First-principles data

crystal  case  theory  remark  result
a-Ga$_{2}$O$_{3}$  Ga atom (bonded to 4 O at 1.81 to 1.90 Å), defect-free, quenched sample 5  r2SCAN with semicore states  such values missed their lab check; a learned potential made the glass  quadrupole coupling C_Q of ⁷¹Ga -27.2 MHz
amorphous In-Ga-O with In:Ga = 1:1  Ga atom (bonded to 4 O at 1.81 to 1.86 Å), defect-free, quenched sample 6  r2SCAN with semicore states  such values missed their lab check; a learned potential made the glass  quadrupole coupling C_Q of ⁷¹Ga 16.6 MHz
amorphous Ga-Zn-O with Ga:Zn = 1:1  Ga atom (bonded to 4 O at 1.80 to 1.88 Å), defect-free, quenched sample 3  LAK on r2SCAN geometries  such values missed their lab check; a learned potential made the glass  quadrupole coupling C_Q of ⁷¹Ga 14.0 MHz
amorphous In-Ga-O with In:Ga = 1:2  Ga atom (bonded to 4 O; 3.59 Å from the defect) at an O vacancy holding two H (charge +2; as one H on metal and a hydroxyl; the missing O was bonded to 1 In and 2 Ga; nearest metals Ga at 1.9 Å, In at 2.2 Å, Ga at 2.5 Å, Ga at 2.8 Å and Ga at 3.6 Å)  HSE06 on r2SCAN geometries  such values missed their lab check; a learned potential made the glass; the sign means little, as η is near 1  quadrupole coupling C_Q of ⁷¹Ga -16.3 MHz
amorphous In-Ga-O with In:Ga = 1:5  Ga atom (bonded to 5 O; to 4 O without the defect; 3.81 Å from the defect) at an O vacancy with one H 2.9 Å away (charge -1; as H on metal; the missing O was bonded to 4 Ga; the metals nearest to the vacant site are Ga at 1.4 Å, Ga at 1.5 Å, Ga at 2.4 Å, Ga at 3.5 Å and Ga at 3.8 Å)  HSE06 on r2SCAN geometries  such values missed their lab check; a learned potential made the glass; metals trap two of the electrons, and in HSE06 such forms are almost never as stable as charge +1  quadrupole coupling C_Q of ⁷¹Ga 19.0 MHz
amorphous Ga-Zn-O with Ga:Zn = 5:1  Ga atom (bonded to 6 O; 3.35 Å from the defect) at interstitial H (charge -1; as H on metal; nearest metals Ga at 1.5 Å, Zn at 2.2 Å, Ga at 2.7 Å, Ga at 3.0 Å and Ga at 3.3 Å)  r²SCAN  such values missed their lab check; a learned potential made the glass; usually not the lowest form at this charge; includes a lasting rearrangement of the glass  quadrupole coupling C_Q of ⁷¹Ga 23.6 MHz; field-gradient asymmetry η 0.44
In-Ga-Zn oxide (amorphous, 2:1:2 metal atomic ratio)  Ga atom (bonded to 4 O; 3.42 Å from the defect) at interstitial H (charge +1; as a hydroxyl; nearest metals In at 2.5 Å, In at 2.5 Å, In at 2.7 Å, Zn at 3.0 Å and In at 3.3 Å)  HSE06 on r2SCAN geometries  such values missed their lab check; a learned potential made the glass  quadrupole coupling C_Q of ⁷¹Ga 8.2 MHz
In-Ga-Zn oxide (amorphous, 5:1:3 metal atomic ratio)  Ga atom (with a share of the trapped electrons; neighbours O at 1.88, 1.95 and 1.97 Å; nearest metal In at 2.64 Å; 4.63 Å from the defect) at interstitial H (charge -1; as a hydroxyl; nearest metals Zn at 2.6 Å, Zn at 2.6 Å, In at 2.6 Å, In at 2.6 Å and Ga at 2.7 Å)  HSE06 on r2SCAN geometries  such values missed their lab check; a learned potential made the glass; metals trap two of the electrons, and in HSE06 such forms are almost never as stable as charge +1; includes a lasting rearrangement of the glass  quadrupole coupling C_Q of ⁷¹Ga -21.6 MHz; field-gradient asymmetry η 0.31